First-principles data

Substitutional Zn on the Au site (Zn_Au) in Au2LaGe2 (space group I4/mmm) (substitution level 1/10) was studied in GGA-PBEsol, where its DOS within ~0.4 eV of EF equals 0.278 states/eV per atom.
Within HSE, NiIr2 (space group I4/mmm) is found to have a DOS within ~0.4 eV of EF of 0.623 states/eV per atom.
A neutral C-site vacancy (V_C) (site 1 of 3) in Nb2Ta3TiC3 (space group P3m1) (simulation box of 36 atoms) was studied in HSE12, where its DOS within ~0.4 eV of EF equals 0.375 states/eV per atom.
Within GGA-PBEsol, a neutral Sr-site vacancy (V_Sr) in Ru2SrGeAs (space group I4mm) (simulation box of 25 atoms) is found to have a DOS within ~0.4 eV of EF of 0.547 states/eV per atom.
Substitutional Pd on the Cu site (Pd_Cu) in Al3CuNb2 (space group P63/mmc) (Pd doping level: 16.7%) was studied in r²SCAN, where its DOS within ~0.4 eV of EF equals 0.333 states/eV per atom.
TiGeSe4 (space group I41/a) was studied in GGA-PBEsol, where its DOS within ~0.4 eV of EF equals 0.358 states/eV per atom.
Substitutional W on the Nb site (W_Nb) in Nb4BSi (space group P4/mcc) (substitution level 1/16) was studied in HSE (remark: doubtful: the cells may differ in a second way, such as a distortion that only some of them made, so their differences needn't come from the stated change), where its DOS within ~0.4 eV of EF equals 0.359 states/eV per atom.
Substitutional Mo on the Al site (Mo_Al) in L12 AlPt3 (substitution level 1/8) was studied in GGA-PBEsol, where its DOS within ~0.4 eV of EF equals 0.532 states/eV per atom.
Within LDA, substitutional Ni on the Zn site (Ni_Zn) in Zn2Ca2Sr (space group I4/mmm) (Ni doping level: 25%) is found to have a DOS within ~0.4 eV of EF of 0.908 states/eV per atom.
Within rMS-RPBEl, substitutional Zr on the Ti site (Zr_Ti) in ZrGa2-type Al2Ti (substitution level 1/12) is found to have a DOS within ~0.4 eV of EF of 0.458 states/eV per atom.
Si substituting for Ge in alpha-ThSi2-type LaGe2 (space group I41/amd) (1 in 20) was studied in GGA-PBEsol, where its DOS within ~0.4 eV of EF equals 0.460 states/eV per atom.
Within r²SCAN, Sb substituting for Si in Co2ZnSi (space group Fm-3m) (1 in 8) is found to have a DOS within ~0.4 eV of EF of 0.464 states/eV per atom, a spin polarisation of the electronic states near the Fermi level of 22.42 %, a net magnetic moment of the simulation cell (spin only) of 7.159 μ_B and a highest spin moment of any atom of 0.709 μ_B.